DFT results

According to r²SCAN, an extra Sr atom in amorphous Si2N2O (charge 0, mean over cells) (remark: a learned potential made the glass) has a q_Bader(Sr) at the migration saddle of 1.56 e, a total magnetisation at the diffusion saddle point of 0.0 μB, a closest-atom distance from Sr in the transition-state configuration for migration of 2.25 Å and an E_strain(TS) of the amorphous host, migration of 7.69 eV.